DFT results

crystal & symmetry & system & functional & remark & result \\
\hline
antifluorite Rh$_{2}$P & - & - & vdW-DF-cx & - & density of states N(E) averaged over approximately E$_{F}$ ± 0.2 eV 0.322 states/eV per atom; Fermi-surface average of v$_{F}$ 8.519 10⁵ m/s; isotropic shear modulus μ (Hill approximation) 89.03 GPa; E$_{VRH}$ 237.7 GPa; elastic constant C$_{11}$ 485.6 GPa; elastic constant C$_{12}$ 116.7 GPa \\
GaPb$_{3}$ & Fm-3m, no. 225 & - & WC & doubtful & density of states N(E) averaged over approximately E$_{F}$ ± 0.2 eV 0.637 states/eV per atom; Fermi-surface average of v$_{F}$ 9.445 10⁵ m/s \\
TiMoS4 & P-6m2 & on the lattice of ZrMoS4 & PBE+D3(BJ) & doubtful & density of states N(E) averaged over approximately E$_{F}$ ± 0.2 eV 0.245 states/eV per atom \\
Ce$_{2}$AsN$_{2}$ & I4/mmm, no. 139 & P = 2 GPa & r²SCAN+rVV10 & doubtful & density of states N(E) averaged over approximately E$_{F}$ ± 0.2 eV 0.518 states/eV per atom \\
MnFeAgGe & F-43m, no. 216 & - & DFT-LDA & - & density of states N(E) averaged over approximately E$_{F}$ ± 0.2 eV 0.805 states/eV per atom; Fermi-surface average of v$_{F}$ 3.530 10⁵ m/s; near-E$_{F}$ spin polarization -19.60 %; maximum site-projected spin moment 3.063 μ_B \\
V3Co & Pm-3n & -0.8% biaxial strain in the (001) plane & GGA-PBEsol & doubtful & density of states N(E) averaged over approximately E$_{F}$ ± 0.2 eV 0.757 states/eV per atom \\
Zn5Al3 & F222 & - & DFT-LDA & doubtful & density of states N(E) averaged over approximately E$_{F}$ ± 0.2 eV 0.328 states/eV per atom \\
Ti$_{2}$NbCAs$_{2}$ & P3m1, no. 156 & - & revTPSS & - & density of states N(E) averaged over approximately E$_{F}$ ± 0.2 eV 0.643 states/eV per atom \\
InHgO & Cmme, no. 67 & P = 9 GPa & rSCAN & - & density of states N(E) averaged over approximately E$_{F}$ ± 0.2 eV 0.324 states/eV per atom \\
Cu3Co & Fm-3m & - & r2SCAN meta-GGA & not the ground state & density of states N(E) averaged over approximately E$_{F}$ ± 0.2 eV 0.436 states/eV per atom; Fermi-surface average of v$_{F}$ 7.586 10⁵ m/s; near-E$_{F}$ spin polarization -34.05 %; maximum site-projected spin moment 1.940 μ_B \\
InGaAsSb & R3m & +3% biaxial strain in the (0001) plane, other dimensions held & PBE+D3(BJ) & - & density of states N(E) averaged over approximately E$_{F}$ ± 0.2 eV 0.096 states/eV per atom \\
1T-CrSe$_{2}$ & - & (0001) biaxial strain, ε = -3% & rev-vdW-DF2 & - & density of states N(E) averaged over approximately E$_{F}$ ± 0.2 eV 0.608 states/eV per atom; Fermi-surface average of v$_{F}$ 3.333 10⁵ m/s; near-E$_{F}$ spin polarization 76.73 %; maximum site-projected spin moment 2.403 μ_B; strain energy per atom 13.55 meV per atom; ⟨σ$_{∥}$⟩ (tension positive) -3.652 GPa \\
TaVC & P-3m1, no. 164 & - & r2SCAN meta-GGA & - & density of states N(E) averaged over approximately E$_{F}$ ± 0.2 eV 0.333 states/eV per atom \\
FeCoPdRh & Pmmm, no. 47 & at the lattice parameters of FeCoPdNi & GGA-PBEsol & - & density of states N(E) averaged over approximately E$_{F}$ ± 0.2 eV 1.040 states/eV per atom; Fermi-surface average of v$_{F}$ 3.146 10⁵ m/s; near-E$_{F}$ spin polarization -3.99 %; maximum site-projected spin moment 2.763 μ_B \\
BaTiTe$_{3}$ & P6$_{3}$/mmc, no. 194 & (0001) biaxial strain, ε = +1% & r2SCAN meta-GGA & - & density of states N(E) averaged over approximately E$_{F}$ ± 0.2 eV 0.386 states/eV per atom; strain energy per atom 1.329 meV per atom; ⟨σ$_{∥}$⟩ (tension positive) 0.674 GPa \\
ε-TaN & P-62m, no. 189 & (0001) biaxial strain, ε = +1.5% & r2SCAN meta-GGA & - & density of states N(E) averaged over approximately E$_{F}$ ± 0.2 eV 0.087 states/eV per atom \\
δ-AuSn & P63/mmc & +1% uniaxial strain along [11-20] & WC & - & density of states N(E) averaged over approximately E$_{F}$ ± 0.2 eV 0.326 states/eV per atom; Fermi-surface average of v$_{F}$ 11.53 10⁵ m/s \\
ordered Zr$_{0.25}$Ti$_{0.75}$Si & Pm, no. 6 & P = 4 GPa & r2SCAN meta-GGA & - & density of states N(E) averaged over approximately E$_{F}$ ± 0.2 eV 0.270 states/eV per atom \\
RuCoB$_{2}$ & P2$_{1}$/m, no. 11 & at the lattice parameters of FeCoB$_{2}$ & revTPSS & - & density of states N(E) averaged over approximately E$_{F}$ ± 0.2 eV 0.709 states/eV per atom \\
La$_{2}$RuAlO$_{6}$ & Fm-3m, no. 225 & - & GGA-PBE & - & density of states N(E) averaged over approximately E$_{F}$ ± 0.2 eV 0.418 states/eV per atom \\
cubic SrMnO$_{3}$ & - & - & GGA-PBEsol & not the ground state; doubtful & density of states N(E) averaged over approximately E$_{F}$ ± 0.2 eV 0.282 states/eV per atom; near-E$_{F}$ spin polarization 97.42 % \\
SiSn & Iba2 & - & r2SCAN meta-GGA & - & density of states N(E) averaged over approximately E$_{F}$ ± 0.2 eV 0.154 states/eV per atom \\
MgAgAs-type ErAuSn & - & - & WC & - & density of states N(E) averaged over approximately E$_{F}$ ± 0.2 eV 6.124 states/eV per atom; Fermi-surface average of v$_{F}$ 0.388 10⁵ m/s; near-E$_{F}$ spin polarization -94.28 %; maximum site-projected spin moment 2.530 μ_B \\
fluorite-type CoSi2 & Fm-3m & +0.75% biaxial strain in the (001) plane & r2SCAN meta-GGA & - & density of states N(E) averaged over approximately E$_{F}$ ± 0.2 eV 0.332 states/eV per atom; Fermi-surface average of v$_{F}$ 7.735 10⁵ m/s \\
PbCuS$_{2}$ & P4/mmm, no. 123 & at the lattice parameters of PbCuSe$_{2}$ & GGA-PBE & - & density of states N(E) averaged over approximately E$_{F}$ ± 0.2 eV 0.755 states/eV per atom; Fermi-surface average of v$_{F}$ 3.995 10⁵ m/s \\
InGaNAs & R3m & +2% uniaxial strain along [0001], other dimensions held & GGA-PBE & - & density of states N(E) averaged over approximately E$_{F}$ ± 0.2 eV 0.122 states/eV per atom; strain energy per atom 3.705 meV per atom; uniaxial tensile stress (negative in compression) 3.002 GPa \\
WNb₂CN₂ & P3m1 & uniaxially strained by +0.8% along [0001] & GGA-PBE & - & density of states N(E) averaged over approximately E$_{F}$ ± 0.2 eV 0.175 states/eV per atom; strain energy per atom 1.437 meV per atom; uniaxial tensile stress (negative in compression) 5.686 GPa \\
NiPt & Pm-3m, no. 221 & - & GGA-PBEsol & - & density of states N(E) averaged over approximately E$_{F}$ ± 0.2 eV 1.644 states/eV per atom; Fermi-surface average of v$_{F}$ 3.248 10⁵ m/s; ΔE relative to the CuPt-type structure 38.71 meV per atom \\
L21 Ru$_{2}$HfSn & - & - & r2SCAN meta-GGA & - & density of states N(E) averaged over approximately E$_{F}$ ± 0.2 eV 0.098 states/eV per atom; isotropic shear modulus μ (Hill approximation) 122.8 GPa; E$_{VRH}$ 310.9 GPa; elastic constant C$_{11}$ 389.5 GPa; elastic constant C$_{12}$ 136.7 GPa; elastic constant C$_{44}$ 120.5 GPa \\
orthorhombic NiGe & Pnma, no. 62 & - & DFT-LDA & - & density of states N(E) averaged over approximately E$_{F}$ ± 0.2 eV 0.301 states/eV per atom \\
Cs$_{2}$WTlF$_{6}$ & Fm-3m, no. 225 & - & GGA-PBEsol & - & density of states N(E) averaged over approximately E$_{F}$ ± 0.2 eV 1.612 states/eV per atom \\
TaNbO4 & Cmmm & - & GGA-PBE & - & density of states N(E) averaged over approximately E$_{F}$ ± 0.2 eV 0.504 states/eV per atom \\